DFT results

We ran hybrid DFT (HSE06) on ZnBa$_3$Se$_4$ (#167) and found that its formation energy per atom is -1.91 eV atom⁻¹.
When InGeP (#186) (biaxial ε$_∥$ = -4.5%, (11-20) plane) is calculated with PET-OMAD-S (machine-learned potential), the V/N is 20.4 A^3/atom.
When ordered GeCdS$_{1.5}$Te$_{0.5}$ (#8) is calculated with DFT (PBEsol), the avg. NN distance at the Cd site (6 neighbors) is 2.818 Å.
When MgCd2Te3 (Cc) is calculated with EV93, the effective mass of electrons is 0.15 mₑ.
We ran DFT (r2SCAN) on RePd7Pt (Imm2) and found that its density of states N(E) averaged over approximately E$_F$ ± 0.2 eV is 0.993 states/eV per atom.
We ran DFT (r2SCAN) on In$_2$Nb$_3$Hf (#1) (biaxial ε$_∥$ = -3%, (001) plane) and found that its cell parameter a is 5.717 Å, its b is 5.721 Å, its c is 7.424 Å, its D$_{calc}$ is 9.994 g/cm3, its average nearest-neighbour interatomic distance is 2.857 Å and its shortest Hf–X distance (X in the first shell) is 2.851 Å.
When Al$_2$LaSi$_2$ (#164) is calculated with DFT (PBEsol), the bulk modulus is 78 GPa.
We ran DFT (PBEsol) on RuCo$_3$La$_2$Ge$_4$ (#115) (remark: without LO-TO splitting) and found that its highest optical phonon frequency at Γ is 306 cm⁻¹.
We ran HSE06+D3 on C$_4$S$_6$ (#14) (under biaxial strain of -3% in the (010) plane, other dimensions fixed) and found that its calculated minimum direct energy gap is 2.449 eV, its elastic strain energy is 2.585 meV/atom and its half-trace of the in-plane stress tensor (compression negative) is -0.610 GPa.
When TlInF2 (Amm2) is calculated with DFT (r2SCAN), the V/N is 21.6 A^3/atom.
We ran PBEsol+D3(BJ) on Al$_3$In$_3$P$_2$As$_4$ (#156) (biaxial ε$_∥$ = -1.5%, (0001) plane) and found that its m$_h$* (harmonic average over directions) is 0.174 mₑ.
When VAg$_3$S$_3$Te (#160) is calculated with DD-RSH-CAM, the calculated minimum direct energy gap is 2.346 eV.